DFT results

Compound & System & Theory & Remark & Result \\
\hline
TiN(111), with a full layer of O in the places of the next N, and H on one O in three, carrying the product of O-H* + WF6 → O-WF5* + HF & reaction WF5* + H2 → WHF4* + HF, 0.93 nm² cell, gas at 10 Pa & transition-state theory on optB88-vdW//r2SCAN+rVV10 & not checked against measurements & Arrhenius activation energy for reaction from the adsorbed state (250 °C) 1.98 eV; log10 of the first-order rate constant for reaction of the adsorbed species, in s⁻¹, at 250 °C -9.3; log10 of the backward rate constant (s⁻¹) at 250 °C 5.9; log10 of the reaction probability at 250 °C -21.3 \\
clean (0001) surface of ruthenium & reaction Ru(acac)2(CO)2 → Ru(acac)2(CO)* + CO* (Ru(acac)2(CO)2 = bis(acetylacetonato)dicarbonylruthenium) at a full inhibitor layer of butanethiol (bound by BuSH → C4H9S* + ½ H2; 5.7 per nm²), less one molecule per cell,, 1.57 nm² surface unit cell, gas-phase pressure of 10 Pa & transition-state theory on r2SCAN+rVV10 & not checked against measurements; a higher saddle may lie on the way; from a constrained structure, not a true saddle; the inhibitors move aside, over an unknown barrier; with estimated vibrations & Arrhenius activation energy for reaction from the adsorbed state (250 °C) 2.40 eV; log10 of the pre-exponential factor for the reaction from the adsorbed state in s⁻¹ at 250 °C 11.4; log10 of the first-order rate constant for reaction of the adsorbed species, in s⁻¹, at 250 °C -11.8; log10 of the one-way (forward) rate per site in s⁻¹ at 250 °C, with no reverse reaction -20.1 \\
clean (111) surface of copper & reaction [C2H4S2]H* + Ru(EtCp)2 → [C2H4S2]Ru(EtCp)* + EtCpH (Ru(EtCp)2 = bis(ethylcyclopentadienyl)ruthenium) at a full inhibitor layer of 1,2-ethanedithiol (bound by ethanedithiol → C2H5S2* + ½ H2; 6.1 per nm²), 1.48 nm² surface unit cell, gas-phase pressure of 10 Pa & transition-state theory on optB88-vdW//r2SCAN+rVV10 & not checked against measurements; with estimated vibrations & Arrhenius activation energy for reaction from the adsorbed state (250 °C) 1.42 eV; log10 of the first-order rate constant for reaction of the adsorbed species, in s⁻¹, at 250 °C 0.2; log10 of the backward rate constant (s⁻¹) at 250 °C 1.6; E$_{a}$,des of the gaseous product at 250 °C (Arrhenius) 1.58 eV; log10 of the rate coefficient for desorption of the gaseous product in s⁻¹ at 250 °C 2.5; log10 of the reaction probability at 250 °C -10.7 \\
clean (111) surface of rhodium & reaction Ru(EtCp)2 → C14H17Ru* + H* (by C-H scission; Ru(EtCp)2 = bis(ethylcyclopentadienyl)ruthenium) at a full inhibitor layer of (dimethylamino)trimethylsilane (bound by SiMe3(NMe2) → SiC5H14N* + ½ H2; 2.0 per nm²), 0.99 nm² surface unit cell, gas-phase pressure of 10 Pa & transition-state theory on rev-vdW-DF2//r2SCAN+rVV10 & not checked against measurements; crowded by its periodic images; its electronic state is in doubt; r2SCAN+rVV10's magnetism here may be an artefact; with estimated vibrations & Arrhenius activation energy for reaction from the adsorbed state (250 °C) 0.87 eV; log10 of the first-order rate constant for reaction of the adsorbed species, in s⁻¹, at 250 °C 4.6 \\
unpassivated a-HfO$_{2}$ slab without adsorbates & reaction HfCp(NMe2)3 → Hf(C5H5)(NMe2)2* + NMe2* (HfCp(NMe2)3 = (cyclopentadienyl)tris(dimethylamido)hafnium), 1.19 nm² surface unit cell, gas-phase pressure of 10 Pa & transition-state theory on ωB97M-V//r2SCAN+rVV10 & r2SCAN+rVV10 missed its lab check on sticking probabilities; crowded by its periodic images; one patch of a glass that a learned potential made & Arrhenius activation energy for reaction from the adsorbed state (250 °C) 0.22 eV; log10 of the first-order rate constant for reaction of the adsorbed species, in s⁻¹, at 250 °C 11.6 \\
amorphous SiO2 with 4.1 OH per nm², carrying the product of O-H* + Mo(MeCp)(CO)2(NO) → O-Mo(CO)2(NO)* + MeCpH & reaction Mo(CO)2(NO)* + H2 → Mo(CO)(NO)(H2)* + CO, 1.45 nm² cell, gas at 10 Pa & transition-state theory on rev-vdW-DF2//r2SCAN+rVV10 & not checked against measurements; one patch of a glass that a learned potential made; the saddle may be that of another motion; the slab has a lower form & Arrhenius activation energy for reaction from the adsorbed state (250 °C) 1.63 eV; log10 of the first-order rate constant for reaction of the adsorbed species, in s⁻¹, at 250 °C -2.5; log10 of the backward rate constant (s⁻¹) at 250 °C 11.3; log10 of the reaction probability at 250 °C -16.0 \\
clean (110) surface of tungsten & reaction [C4H9S]* + Mo(NtBu)2(NMe2)2 → NMe2* + [C4H9S]Mo(NtBu)2(NMe2) (Mo(NtBu)2(NMe2)2 = bis(tert-butylimido)bis(dimethylamido)molybdenum) at a full inhibitor layer of butanethiol (bound by BuSH → C4H9S* + ½ H2; 6.1 per nm²), 1.48 nm² surface unit cell, gas-phase pressure of 10 Pa & transition-state theory on r2SCAN+rVV10 & not checked against measurements; an inhibitor lifts off the surface, over an unknown barrier; from a constrained structure, not a true saddle; with estimated vibrations & Arrhenius activation energy for reaction from the adsorbed state (250 °C) 8.60 eV; log10 of the pre-exponential factor for the reaction from the adsorbed state in s⁻¹ at 250 °C 9.3; log10 of the first-order rate constant for reaction of the adsorbed species, in s⁻¹, at 250 °C -73.6; log10 of the reaction probability at 250 °C -88.8 \\
La$_{2}$O$_{3}$(0001) (hexagonal, hydroxylated, 10.0 OH/nm²) & reaction O-H* + Ru(EtCp)2 → O-Ru(EtCp)* + EtCpH (Ru(EtCp)2 = bis(ethylcyclopentadienyl)ruthenium) at a full inhibitor layer of aniline (bound by aniline + OH* → C6H6N* + H2O; 3.3 per nm²), less one molecule per cell,, 1.20 nm² surface unit cell, gas-phase pressure of 10 Pa & transition-state theory on optB88-vdW//r2SCAN+rVV10 & not checked against measurements; the slab has a lower form; the surface has many forms, and lower ones may exist; with estimated vibrations & Arrhenius activation energy for reaction from the adsorbed state (250 °C) 2.48 eV; log10 of the first-order rate constant for reaction of the adsorbed species, in s⁻¹, at 250 °C -11.1; log10 of the reaction probability at 250 °C -19.3 \\
OH-terminated a-MoO$_{3}$ (4.1 OH/nm²) as a model for molybdenum native oxide & reaction O-H* + Ru(EtCp)2 → O-Ru(EtCp)* + EtCpH (Ru(EtCp)2 = bis(ethylcyclopentadienyl)ruthenium) at a full inhibitor layer of butanethiol (bound by BuSH + OH* → C4H9S* + H2O; 4.1 per nm²), less one molecule per cell,, 1.46 nm² surface unit cell, gas-phase pressure of 10 Pa & transition-state theory on HSE06-D3(BJ)//r2SCAN+rVV10 & not checked against measurements; a spectator ligand has slipped on or left its metal; from a constrained structure, not a true saddle; one patch of a glass that a learned potential made; with estimated vibrations & Arrhenius activation energy for reaction from the adsorbed state (250 °C) 2.18 eV; log10 of the first-order rate constant for reaction of the adsorbed species, in s⁻¹, at 250 °C -7.8; log10 of the reaction probability at 250 °C -19.1 \\
non-crystalline Al$_{2}$O$_{3}$ with 7.2 surface OH groups per square nanometer & reaction C4H10O3P* + H2O → BuPO3H2 + OH* at a full inhibitor layer of butylphosphonic acid (bound by BuPO3H2 + OH* → PC4H10O3* + H2O; 5.4 per nm²), 1.11 nm² surface unit cell, gas-phase pressure of 10 Pa & transition-state theory on rev-vdW-DF2//r2SCAN+rVV10 & r2SCAN+rVV10 missed its lab check on layers' densities and losses; an upper limit; one patch of a glass that a learned potential made; the reference surface relaxed to a lower form; the slab has a lower form & Arrhenius activation energy for reaction from the adsorbed state (250 °C) 0.76 eV; log10 of the first-order rate constant for reaction of the adsorbed species, in s⁻¹, at 250 °C 3.9; log10 of the reaction probability at 250 °C -10.2 \\
wurtzite CoO(0001) with 5.7 bridging OH per nm² (a model of cobalt's native oxide) & reaction Ru(tmm)(CO)3 → C7H5O3Ru* + H* (by C-H scission; Ru(tmm)(CO)3 = tricarbonyl(trimethylenemethane)ruthenium) at a full inhibitor layer of ethanol (bound by EtOH + OH* → C2H5O* + H2O; 5.7 per nm²), 1.40 nm² cell, gas at 10 Pa & transition-state theory on rev-vdW-DF2//r2SCAN+rVV10 & not checked against measurements; an unconfirmed saddle; the inhibitors move aside, over an unknown barrier; this method nearly closes the oxide's gap; with estimated vibrations & Arrhenius activation energy for reaction from the adsorbed state (250 °C) 2.80 eV; log10 of the first-order rate constant for reaction of the adsorbed species, in s⁻¹, at 250 °C -14.0; log10 of the one-way (forward) rate per site in s⁻¹ at 250 °C, with no reverse reaction -26.7 \\
Si$_{0.5}$Ge$_{0.5}$(100):OH,H with OH on Si and H on Ge in each dimer, alternating sides along the row & reaction MoF6 → MoF6* (in which the surface's Si-Ge bond parts), 1.22 nm² surface unit cell, gas-phase pressure of 10 Pa & transition-state theory on optB88-vdW//r2SCAN+rVV10 & r2SCAN+rVV10 missed its lab check on sticking probabilities; a spin crossing wasn't calculated; an electron probably moves on adsorption; its electronic state is in doubt; one random arrangement of the alloy; the path was followed in a higher electronic state; with estimated vibrations & Arrhenius activation energy for reaction from the adsorbed state (250 °C) 0.73 eV; log10 of the first-order rate constant for reaction of the adsorbed species, in s⁻¹, at 250 °C 5.2 \\
Mo(110), with half a layer of O in threefold hollows (2×1) & reaction Ru(tmm)(CO)3 → C7H5O3Ru* + H* (by C-H scission, on the surface's metal atoms; Ru(tmm)(CO)3 = tricarbonyl(trimethylenemethane)ruthenium), 1.12 nm² cell, gas at 10 Pa & transition-state theory on rev-vdW-DF2//r2SCAN+rVV10 & this method missed its lab check on sticking probabilities; a lower, reacted state exists; the saddle may be that of another motion & Arrhenius activation energy for reaction from the adsorbed state (250 °C) 0.93 eV; log10 of the first-order rate constant for reaction of the adsorbed species, in s⁻¹, at 250 °C 5.3; log10 of the backward rate constant (s⁻¹) at 250 °C 3.3; log10 of the reaction probability at 250 °C -7.5 \\
silicon (100)-(2×1) surface in which every dimer carries one NH$_{2}$ group and one hydrogen atom (NH$_{2}$ always on the same side of the row) & reaction [C4H9S]* + HfCl4 → Cl* + [C4H9S]HfCl3 at a full inhibitor layer of butanethiol (bound by BuSH + NH2* → C4H9S* + NH3; 3.4 per nm²), less one molecule per cell,, 1.18 nm² surface unit cell, gas-phase pressure of 10 Pa & transition-state theory on ωB97M-V//r2SCAN+rVV10 & not checked against measurements; an unconfirmed saddle; with estimated vibrations & Arrhenius activation energy for reaction from the adsorbed state (250 °C) 1.49 eV; log10 of the first-order rate constant for reaction of the adsorbed species, in s⁻¹, at 250 °C -1.3; log10 of the backward rate constant (s⁻¹) at 250 °C 6.2; log10 of the reaction probability at 250 °C -5.2 \\